DFT results

When Co₃Cu₃Cd₂N₂ in No. 115 is calculated with HSE03, the theoretical band gap Eg is 0.0 eV.